crystal  symmetry  functional  stiffness matrix element C44 [GPa]  stiffness matrix element C55 [GPa]  stiffness matrix element C66 [GPa]
Zr2Y  Cmcm, #63  r²SCAN  36.5  32.6  33.7